## HfPSe [Immm]
PBEsol results
density: 8.722 g/cm³
mean distance to the nearest neighbour: 2.569 Å
lattice constant a: 3.509 Å
lattice constant b: 4.986 Å
lattice constant c: 12.56 Å
mean distance from the Hf site to its 9 nearest neighbours: 2.762 Å

## FeNi3Pt4 [I4/mmm]
PBEsol results
density: 16.16 g/cm³
mean distance to the nearest neighbour: 2.617 Å
lattice constant a: 5.375 Å
lattice constant c: 7.200 Å
mean distance from the Fe site to its 12 nearest neighbours: 2.641 Å

## Al3Te2 [R-3m]
r2SCAN results
density: 4.602 g/cm³
mean distance to the nearest neighbour: 2.878 Å
lattice constant a: 4.036 Å
lattice constant c: 25.79 Å
mean distance from the Te site to its 6 nearest neighbours: 2.914 Å

## C8H7AsO2 [P21]
r²SCAN+D3(BJ) results
density: 1.741 g/cm³
mean distance to the nearest neighbour: 1.186 Å
lattice constant a: 4.241 Å
lattice constant b: 7.439 Å
lattice constant c: 12.84 Å
β of the conventional cell: 98.56 °